Computed values

[AM05] Cr2SiO4 in Fddd (remark: it relaxed far from the starting structure; in its own antiferromagnetic order): magnetic moment = 0.00 μB/atom